Calculated properties

| Crystal | Symmetry | Method | Result |
|---|---|---|---|
| Al4Ni2PtCo | I4/mmm | GGA-PBEsol | N(E) within ~0.4 eV of E_F 0.499 states/eV per atom; spin polarization ratio near the Fermi energy -11.50 %; largest atomic spin magnetic moment 0.683 μB |
| Mo8P5 | Pm | HISS | N(E) within ~0.4 eV of E_F 0.379 states/eV per atom |